TiGe3S4Se4 (P3m1), at 1 GPa
functional: r²SCAN+D3(BJ)
density of states within about 0.4 eV of the Fermi level: 0.176 states/eV per atom